crystal, symmetry, case, functional, remark, result
BaCuTe2, P4/nmm, "+1% (001) biaxial strain, out-of-plane dimension fixed", PET-MAD-S 1.6 (machine-learned potential), -, "energy relative to the unstrained cell 1.804 meV/atom; mean in-plane stress, positive in tension 0.918 GPa"
Hf4ZrS10, C2/m, +4.5% shear strain between [010] and [001], PET-OMat-S+D3(BJ) (machine-learned potential), -, energy relative to the unstrained cell 6.745 meV/atom; shear stress 2.251 GPa
Ge6Se5Te, C2/m, -0.5% uniaxial strain along [010], MACE-MPA-0 (machine-learned potential), -, "energy relative to the unstrained cell 0.097 meV/atom; uniaxial stress, positive in tension -0.258 GPa"
InSb2Sn, P4/mmm, (001) plane strained biaxially by -1%, PET-OMAD-S (machine-learned potential), -, "energy relative to the unstrained cell 2.503 meV/atom; mean in-plane stress, positive in tension -1.470 GPa"
Pb2SSnSrTe3, Pm, +2% [100] uniaxial strain, PET-OMAD-S (machine-learned potential), -, "energy relative to the unstrained cell 1.198 meV/atom; uniaxial stress, positive in tension 0.605 GPa"
CaSb, P63/mmc, (0001) plane strained biaxially by +4.5%, DFT-HSE06, doubtful, energy relative to the unstrained cell 33.80 meV/atom
Ba2F6Zn, I4/mmm, (110) plane strained biaxially by -3%, PET-OMAD-S+D3(BJ) (machine-learned potential), -, "energy relative to the unstrained cell 7.688 meV/atom; mean in-plane stress, positive in tension -2.871 GPa"
Ni4Ta3, I4/mmm, +1% [100] uniaxial strain, EAM (force field), -, "energy relative to the unstrained cell -0.228 meV/atom; uniaxial stress, positive in tension -0.539 GPa"
Hf2PtS2Se4, Cm, -1% uniaxial strain along [001], rev-vdW-DF2, -, "energy relative to the unstrained cell 0.181 meV/atom; uniaxial stress, positive in tension -0.216 GPa"
double perovskite GeLa2MgO6, -, (0001) plane strained biaxially by -3%, DFT-PBEsol, doubtful: two programs disagree under PBEsol, energy relative to the unstrained cell 24.16 meV/atom
dreyerite (bismuth vanadium tetraoxide), -, (001) plane strained biaxially by -2.4%, PET-OMat-S (machine-learned potential), -, "energy relative to the unstrained cell 10.38 meV/atom; mean in-plane stress, positive in tension -4.895 GPa"
alpha-Ga2O3, R-3c, "+2.4% biaxial strain in the (10-10) plane, other dimensions held", DFT-PBEsol, -, "energy relative to the unstrained cell 15.48 meV/atom; mean in-plane stress, positive in tension 10.49 GPa"
GePbSe4Sr, Ama2, applied [100]–[010] shear of +3.6%, DFT (LDA), -, energy relative to the unstrained cell 1.693 meV/atom; shear stress 0.567 GPa
zinc-blende magnesium telluride, -, (110) plane strained biaxially by +0.5%, WC, -, "energy relative to the unstrained cell 0.293 meV/atom; mean in-plane stress, positive in tension 0.265 GPa"
hexagonal chromium disilicide, -, (0001) plane strained biaxially by +0.75%, DFT-PBEsol, -, "energy relative to the unstrained cell 1.773 meV/atom; mean in-plane stress, positive in tension 3.244 GPa"
Li2PtH6 (lithium hexahydridoplatinate(IV)), Fm-3m, "uniaxial [110] strain of +2%, laterally clamped", DFT (LDA), -, "energy relative to the unstrained cell 0.556 meV/atom; uniaxial stress, positive in tension 1.483 GPa"